Simulation summary

1. amorphous In-Zn oxide (In:Zn = 1:3), O atom (neighbours Zn at 1.97 Å (which has 5 O), Zn at 2.01 Å (4 O), Zn at 2.07 Å (4 O), In at 2.17 Å (6 O)), defect-free, quenched sample 7, 1 eV broadening, energy scale calibrated to ZnO's measured peak: r2SCAN with half a core hole (remark: such values missed their lab check; a learned potential made the glass) onset of the O K-edge absorption (where the cross-section reaches 0.25 Mb) 531.41 eV, centroid of the O K-edge absorption (over 528 to 548 eV) 538.67 eV, peak energy of the O K-edge absorption (1st of 2 peaks) 533.9 eV, peak energy of the O K-edge absorption (2nd of 2 peaks) 535.9 eV
2. reaction PtO(MeCp)* → Pt(MeCp)* + O* on Pt(111): harmonic transition-state theory on optB88-vdW//rev-vdW-DF2 (remark: the same calculation in rev-vdW-DF2 missed its lab check on barriers) log10 of the backward rate constant in s⁻¹ (300 °C, per site at unit coverages) 7.0
3. adsorbate-free β-Si3N4(0001), Cl atom (in Cl2Si; bonded to Si) of the adsorbed product of the step SiCl3* → SiCl2* + Cl* (earlier: Si2Cl6 dissociates at its bond to SiCl3; SiCl3 = trichlorosilyl), surface coverage 0.67 nm⁻²: HSE06 ΔSCF on r2SCAN+rVV10 geometries (remark: its lab check passed, but had no case like this; the surface is metastable, as it has a lower form; the product may have lower forms) core-level Cl 2p3/2 binding energy (from the vacuum level of the adsorbate-free surface, calibrated to one measured line) 205.32 eV
4. SiH2I2(ad) → SiH2I(ad) + I(ad) on Ni/Si-terminated NiSi(111) precovered with 6.9 × 10¹⁴ Cl atoms/cm², supercell area of 1.16 nm²: rev-vdW-DF2 (remark: this method missed its lab check on clean surfaces' barriers; the barrier may be too low, as DFT didn't follow the whole path) reverse activation barrier from the separately adsorbed products 1.62 eV, energy of the transition state relative to the gas-phase reactant 0.81 eV
5. OH adsorbed on Si-terminated NiSi2(111) precovered with 10.4 O per nm², 1.15 nm² cell: RPBE//rev-vdW-DF2 (remark: the same calculation in rev-vdW-DF2 missed its lab check on clean surfaces; the surface itself rearranges; the layer rearranges into a lower form than its reference; may include a further rebuilding of the surface) formation energy (against H2O(g) and H2(g)) -0.88 eV, change in adsorption energy from the clean surface (positive if weaker) -0.02 eV
6. added carbon atom in amorphous WN, one model cell, minimum-energy site, neighbouring W atoms at 2.01, 2.01, 2.22, 2.22 and 2.31 Å, no ZPE: PBEsol on rescaled r2SCAN geometries (remark: not checked against measurements; a most stable site has a host atom moved to another place, and a lower one may have been missed; a learned potential made the glass) solution energy at the most stable site (per atom, from diamond) 0.33 eV
7. reaction Ta(NH2)Cp2* → TaCp2* + NH2* on N-terminated ε-TaN(10-11): optB88-vdW//rev-vdW-DF2 (remark: the same calculation in rev-vdW-DF2 missed its lab check) activation barrier from the adsorbed reactant 0.61 eV
8. reaction Ru(C2H5)Cp(CO)2* + O* → Ru(C2H5)(CO)2* + cyclo[CH(O)CHCHCHCH]* on Ru(10-15) precovered with 5.9 O per nm², supercell area of 1.69 nm²: harmonic transition-state theory on RPBE//rev-vdW-DF2 (remark: the layer rearranges into a higher form than its reference, and a lower one may exist; the barrier may be far too high, as the path may not begin at the reactant's lowest pose; the search may have missed a lower arrangement of the layer; a lower path, on which other bonds change too, may exist; the barrier may be too low, as DFT didn't follow the whole path; a lower path may have been missed; DFT didn't follow the whole path; may be too fast, as any rise to the separated fragments isn't counted) log10 of the forward rate constant in s⁻¹ (200 °C, per site at unit coverages) -9.2, log10 of the forward rate constant in s⁻¹ (300 °C, per site at unit coverages) -5.3, log10 of the forward rate constant in s⁻¹ (400 °C, per site at unit coverages) -2.5
9. diamond cubic Si [Fd-3m], B on Si's site next to Te on Si's site, net spin 0 μB at charge +1 and 1 μB at charge 0: r2SCAN (remark: depends on the cell's size; such values missed their lab check) emission width at 0 K (hole capture at charge 0) 0.07 eV
10. AlIn3As4 [P-43m], Fe interstitial defect (Fe_i), chemically ordered alloy: r2SCAN+rVV10 (remark: a lower state may be missing) unpaired electrons (charge +2) 4, unpaired electrons (charge +1) 3, local moment on the Fe atom (charge +2, in its PAW sphere) 3.22 μB, local moment on the Fe atom (charge +1, in its PAW sphere) 2.76 μB
11. bare tetragonal SrTiO3(001), SrO-ended, ordered monolayer of the phosphonic acid C12H27O3P (R-PO(OH)2 → RPO3H* + H*, R = dodecyl, H* on a surface anion): rev-vdW-DF2 (remark: not checked against measurements; a small difference, which magnifies errors; at one density or more, protons moved, so the layer isn't quite the equation's product; at one density or more, includes a rearrangement of the surface) reaction energy per added molecule (on going from 2.20 to 3.30 per nm², negative if favourable) -3.7 eV, reaction energy per added molecule (on going from 3.30 to 4.95 per nm², negative if favourable) -2.9 eV
12. BN, recoiling N atom, hexagonal BN structure, bonded to 3 B, 192-atom cell at 0 K, at r2SCAN+rVV10's lattice, kicked along [0.16 -1 0.84 0.47], 60° from pointing at a bonded neighbour, on a line that passes 1.0 Å from the N atom 4.2 Å ahead, one trajectory after a recoil of 24.8 eV: r2SCAN molecular dynamics potential energy over the perfect crystal's (at 2.43 fs) 2.72 eV, potential energy over the perfect crystal's (at 3.66 fs) 4.79 eV, potential energy over the perfect crystal's (at 5.6 fs) 7.58 eV, potential energy over the perfect crystal's (at 7.7 fs) 10.18 eV, potential energy over the perfect crystal's (at 11.66 fs) 13.50 eV, potential energy over the perfect crystal's (at 17.53 fs) 16.75 eV